* Si2TaTi (space group P-6m2): DFT-PBEsol incompressibility 170 GPa
* zinc blende cadmium sulfide (space group F-43m): DFT-PBE incompressibility 54 GPa [experimental value: CdS (P63mc): bulk modulus 59 GPa]
* Na2O6SbTa (space group P21/c): SevenNet-0 (machine-learned potential) incompressibility 125 GPa
* Al3BP4 (space group P-43m): revPBE+D3 incompressibility 100 GPa
* GaN3Y2 (space group R3): PET-OMat-S+D3(BJ) (machine-learned potential) incompressibility 125 GPa
* ordered Ta0.5Nb0.5P (space group Pc): DFT-PBEsol incompressibility 211 GPa
* Ag (space group Fm-3m): DFT-PBEsol incompressibility 121 GPa [experimental value: bulk modulus 101 GPa (fcc, 298 K)]
* AgAs2CuS2 (space group Pmn21): PET-OMat-S (machine-learned potential) incompressibility 56 GPa
* ordered W0.5Mo0.5GeSi (space group C2/m): PET-MAD-S 1.6 (machine-learned potential) incompressibility 185 GPa
* AgCl4Cu3 (space group P-43m): revPBE incompressibility 42 GPa
* RuTa2W (space group P4/mmm): MACE-MPA-0 (machine-learned potential) incompressibility 285 GPa
* ordered Al0.8In0.2P0.6Sb0.4 (space group Cm): PET-MAD-S 1.6 (machine-learned potential) incompressibility 63 GPa